Crystal, Space group, Case, experiment, Functional, Remark, Result
CGeSn2, "P63mc, hexagonal", "(10-10) surface, 13.5 Å film", -, DFT-PBEsol, -, surface energy per unit area 0.51 J m-2
gold, -, "(111) surface, 21.2 Å film", -, DFT-PBEsol, -, average nearest-neighbor distance 2.877 Å; height difference between the highest and lowest nuclei in the film 18.84 Å; shortest interatomic distance d_min 2.874 Å
Pb3S2Se, "P-3m1, trigonal", -, -, DFT-PBEsol, -, stiffness matrix element C44 50.36 GPa; Poisson's ratio from the Hill-averaged bulk and shear moduli 0.267; polycrystalline longitudinal sound velocity 3.553 km/s; vt (polycrystal) 2.004 km/s; elastic Debye temperature θD 222.8 K
BCV2, -, "film with its surfaces parallel to the (110) planes, about 8 Å thick ({100} on the underlying cubic axes), with Ti for the outermost V", -, DFT-PBE, -, calculated band gap Eg 0.00 eV
α-GeTe, R3m, "(11-20) surface, 4.2 Å film", "GeTe (R3m): electron affinity = 4.2 eV (2e+20 carriers per cm³, from Al-Al2O3-GeTe junction, tunnelling)", DFT (LDA), -, conduction band minimum below the vacuum level 4.19 eV
epsilon-indium monoselenide, -, "2D sheet, 3 layers", -, rSCAN, -, hole eff. mass (directional harmonic avg.) 1.572 m_0
NaCl-type chromium monotelluride, -, "(001) surface, 8.6 Å film", -, SevenNet-l3i5 (machine-learned potential), -, surface energy per unit area 0.48 J m-2
silicon, -, "(110) surface, 13.6 Å film, hydrogen-capped", -, DFT-HSE06, -, conduction band minimum below the vacuum level 3.49 eV
As2PdPtSr, "P4/nmm, tetragonal", -, -, DFT-PBEsol, -, volume 19.5 A^3/atom
AlGaIn2Sb4, "P3m1, trigonal", -, -, MACE-MPA-0 (machine-learned potential), without LO-TO splitting, highest phonon wavenumber at q = 0 (without LO–TO splitting) 286 cm⁻¹
ε-tantalum mononitride, "P-62m, hexagonal", -, TaN (phase not stated): formation enthalpy = -59 kcal/mol (298 K), DFT-PBEsol, -, formation enthalpy -1.36 eV per atom
BrNNaTi, "R3m, rhombohedral", -, -, MACE-MPA-0 (machine-learned potential), -, K0 60 GPa
S3SeTaW, "P3m1, trigonal", "As(Se), 1 in 4", -, r2SCAN+D3(BJ), -, length of lattice vector a 3.288 Å; c 12.39 Å; avg. dopant–NN distance (3 neighbors) 2.545 Å; volumetric strain based on volume per atom 0.192 %
C4NbTa2W, "P3m1, trigonal", "Zr(Ta) (site 2 of 2), 1 in 8", -, DFT-PBE, -, average DOS within approximately ±0.4 eV of the Fermi level 0.239 states/eV per atom
Cd3MgO8SiSn, "R3m, rhombohedral", -, -, DFT-PBE, doubtful: it includes the strain energy of another functional's geometry, mixing enthalpy with respect to F-43m Mg4SnSiO8 and F-43m Cd4SnSiO8 25.98 meV atom⁻¹
monoclinic zirconium oxide, -, -, "formation enthalpy = -263.1 kcal/mol (monoclinic, 298 K)", DFT-PBEsol, -, formation enthalpy -3.55 eV per atom
CSi3, "P3m1, trigonal", -, -, DFT-PBE, -, volume 14.9 A^3/atom
delafossite copper gallium oxide, -, "(11-20) surface, 7.4 Å film", -, optB88-vdW, -, valence band maximum below the vacuum level 4.90 eV
Pt2Si, P-62m, "(10-10) surface, 22.5 Å film", -, DFT (LDA), doubtful: it includes the strain energy of another functional's geometry, surface energy per unit area 2.10 J m-2
MoS4Se2W2, -, "P(Se) (next to 2 Mo and 1 W) in a sheet, 1 in 6", -, MACE-MPA-0 (machine-learned potential), -, substitution energy 1.02 eV
half-Heusler TaFeSb, F-43m, "(110) surface, 6.3 Å film", -, DFT-r2SCAN, doubtful, E_vac − EF 4.15 eV
rhombohedral boron nitride, -, "2D sheet, 4 layers", -, r2SCAN+rVV10, -, conduction-band effective mass 0.47 m_0
CoCuGeSi, "Pmn21, orthorhombic", "(010) surface, 5.6 Å film", -, WC, doubtful: it includes the strain energy of another functional's geometry, surface energy per unit area 1.85 J m-2
In6AlAs7, P1, -, -, DFT-r2SCAN, -, length of lattice vector a 4.274 Å; unit cell dimension b 9.550 Å; c 10.47 Å
La2YH6F3, R-3m, -, -, DFT-r2SCAN, doubtful, hole eff. mass (directional harmonic avg.) 0.312 m_0
TiGeSi2N4O2, P1, -, -, DFT-PBE, -, average nearest-neighbor distance around Ti (CN = 4) 1.892 Å
N4NaScZn4, "P2/m, monoclinic", "V(Zn)[0] (4-fold site), 30-atom cell", -, r2SCAN+D3(BJ)-ATM, "doubtful: the moment doesn't fit the electron count, so bands are partly filled on this k-mesh", total spin moment ms of the cell 0.914 μB; maximum spin magnetic moment on a single atom 0.365 μB
CdZnSe2, R3m, "(11-20) surface, 6.2 Å film", -, DFT-r2SCAN, -, surface energy per unit area 0.38 J m-2
anhydrite-type ClNaO4, -, "(001) surface, 3.6 Å film", -, DFT-PBEsol, -, surface energy per unit area 0.12 J m-2
Au5Ca, "F-43m, cubic", "V(Ca)[0], 24-atom cell", -, DFT-PBEsol, -, average DOS within approximately ±0.4 eV of the Fermi level 0.231 states/eV per atom
SiGe7, Amm2, "Al substituting for Ge (site 2 of 5), 1 in 28", -, DFT-PBE, -, substitution energy 0.27 eV
As2GaIn, "P3m1, trigonal", "(11-20) surface, 8.4 Å film", -, DFT-PBE, -, average nearest-neighbor distance 2.519 Å; height difference between the highest and lowest nuclei in the film 7.059 Å; shortest interatomic distance d_min 2.447 Å